BGaN2 (P3m1) by PBEsol => orientationally averaged effective hole mass (harmonic average) 0.710 mₑ, G_VRH 138.4 GPa, Young's modulus (Voigt–Reuss–Hill average) 349.6 GPa, elastic stiffness coefficient c11 400.4 GPa, elastic stiffness coefficient c12 163.2 GPa
fluorite-type strontium fluoride, +2.4% biaxial strain in the (110) plane by AM05 => elastic strain energy 6.475 meV per atom, average in-plane stress (tensile positive) 2.610 GPa
BiInNi2 (Pmn21) by PBEsol => mean atomic volume 17 Å^3/atom
NbZrSnO6 (P3m1), on the lattice of NbZrTiO6 by WC => mean density of states in a window of roughly ±0.2 eV centred on EF 0.502 states/eV per atom
C2Mo3V (Pc) by PET-OMAD-S (machine-learned potential) => mean atomic volume 12 Å^3/atom
C2FeN2Te2 (C2/m) by r2SCAN+rVV10 (remark: doubtful) => conduction-band effective mass 0.60 mₑ
Al2BiLuO6 (Fm-3m) by PBE+D3(BJ) => mean atomic volume 10 Å^3/atom
Al4Te2SeS (Pm), +0.5% biaxial strain in the (100) plane by LDA => orientationally averaged effective hole mass (harmonic average) 1.439 mₑ
Cu4NbTi (Amm2), +0.5% biaxial strain in the (001) plane by r²SCAN => mean atomic volume 14 Å^3/atom
Ga4SSe2Te (R3m), -2.25% uniaxial strain along [11-20], other dimensions held by PBE+D3(BJ) (remark: doubtful: the gap is so narrow that the bands may be inverted) => conduction-band effective mass 0.12 mₑ
rutile tungsten dioxide, +1.2% biaxial strain in the (001) plane by PBEsol => elastic strain energy 6.517 meV per atom, average in-plane stress (tensile positive) 8.182 GPa
InP2Tl (R3m) by LDA (remark: without LO-TO splitting) => top zone-centre optical mode 322 cm-1